Q: What does r2SCAN-L give for a neutral P self-interstitial in TaNbMo5P7 in P3m1 (42-atom cell)?
A: The density of electronic states g(E) within roughly 0.4 eV on either side of the Fermi level is 0.476 states/eV per atom.

Task: estimate the BEEF-vdW result for the (110) face of MnCo4 in I4/m (3.9 Å film).
Answer: workfunction 4.73 eV

Q: What does hybrid DFT (HSE06) give for the (110) face of cubic magnesium peroxide (5.1 Å film)?
A: The mean distance to the closest neighbouring atom is 1.645 angstrom, the vertical distance between the film's topmost and bottommost nuclei is 4.574 angstrom and the shortest interatomic distance is 1.450 angstrom.

Task: estimate the hybrid DFT (HSE06) result for YHf5In8 in Cm (middle pair).
Answer: density of electronic states g(E) within roughly 0.4 eV on either side of the Fermi level 0.539 states/eV per atom